At the r2SCAN+rVV10 level, Hf-substituted wurtzite Al0.75Sc0.25N (cation-site fraction 6.25%) with compensating cation vacancies (cation-site fraction 2.08%) ((0001) film, in-plane biaxial strain +1%, a single quasi-random Al32Sc12Hf3N48 configuration) shows a mean Z*_⊥(Al), perpendicular to c of 2.65 e, an average Born effective charge of Al along the c axis of 2.79 e, a mean Z*_⊥(Sc), perpendicular to c of 2.99 e, an average Born effective charge of Sc along the c axis of 3.41 e, a mean Z*_⊥(Hf), perpendicular to c of 3.63 e and an average Born effective charge of Hf along the c axis of 4.58 e.